First-principles data

Cd₅S₂SeTe₂ in I-4m2, tetragonal | HSE06+D3(BJ) | computed band gap 1.23 eV
HfZr2CN2 in P3m1 | PET-OMAD-S (machine-learned potential) | elastic constant C44 176.3 GPa | Poisson's ratio (Hill average) 0.238 | longitudinal speed of sound in a polycrystal 6.811 km/s | transverse speed of sound in a polycrystal 3.992 km/s | elastic Debye temperature 576.3 K
Zn₃PAs in Cmme, orthorhombic, at 16 GPa | PBEsol | computed band gap 0.00 eV
Pb₂HfTiO₆ in P4/mmm, tetragonal | PBE0 | computed band gap 3.53 eV
B₆N₅P in Cm, monoclinic, -1% biaxial strain in the (010) plane | GFN1-xTB (tight binding) | mean electron effective mass 1.39 m_e
Ba₂FeNbO₆ in I4/mmm, tetragonal | RPBE | volume 14.1 Å³/atom
Sc₃GaO₆ in R32, rhombohedral, R32 order with 50% unlike pairs | MACE-MPA-0 (machine-learned potential) | energy relative to the R3 order 7.062 meV/atom
Al3As2Sb in P3m1 | LDA | transverse speed of sound in a polycrystal 3.018 km/s | elastic Debye temperature 345.3 K
GeBi₃SbTe₇ in P3m1, trigonal | HSEsol | computed band gap 0.59 eV
MnPS4 in C2/m | r2SCAN+rVV10 | density of states within about 0.4 eV of the Fermi level 0.199 states/eV per atom | spin polarisation near the Fermi level 99.75 % | largest spin moment on one atom 3.852 μB
Sb₂Se₂Te, sheet, +2.25% biaxial strain in its plane | revPBE+SOC (remark: doubtful) | electron affinity 5.02 eV
SrSc₂SnO₆ in R32, rhombohedral, at 4 GPa | rigid-ion Morse (force field) | volume 12.5 Å³/atom
CuCaP in P-62m, hexagonal | r²SCAN | formation energy -0.84 eV/atom
ThPt3 in Pm-3m | PBEsol | bulk modulus 202 GPa
Si₆GeC₅ in P31m, trigonal, +1.5% uniaxial strain along [11-20] | LAK | hole mass (harmonic mean over directions) 0.527 m_e
CaCdZn₂O₄ in Amm2, orthorhombic, +3% biaxial strain in the (010) plane, other dimensions held | vdW-DF-C09 | mean electron effective mass 0.19 m_e
MnCoNi2 in C2/m | LDA | mean distance from the Mn site to its 12 nearest neighbours 2.409 Å
Ba₂HgB₂O₆ in R-3m, rhombohedral | PBE | volume 14.6 Å³/atom
Ga₃AlN₄ in P3m1, trigonal, +2% uniaxial strain along [0001] | GFN1-xTB (tight binding) | energy relative to the unstrained cell 2.745 meV/atom | uniaxial stress, positive in tension 3.407 GPa
HfSiCSn in R3m, rhombohedral | rVV10 | volume 17.9 Å³/atom
Li₂TaNbO₆ in R-3, rhombohedral, +2.25% shear strain between [11-20] and [1-100] | MACE-MPA-0 (machine-learned potential) | energy relative to the unstrained cell 1.830 meV/atom | shear stress 2.365 GPa
LuIn3 in Pm-3m | CHGNet 0.3.0 (machine-learned potential) | shear modulus (Hill average) 5.51 GPa | Young's modulus (Hill average) 16.02 GPa | elastic constant C11 62.48 GPa | elastic constant C12 55.15 GPa | elastic constant C44 7.24 GPa | Poisson's ratio (Hill average) 0.454
GePb₅C₅Sn in Cm, monoclinic | MACE-MPA-0 (machine-learned potential) | lowest optical phonon at the zone centre (negative if imaginary) 53.71 cm⁻¹
CaPdCoSb2 in P-4m2 | optB86b-vdW | density of states within about 0.4 eV of the Fermi level 0.758 states/eV per atom | largest spin moment on one atom 0.905 μB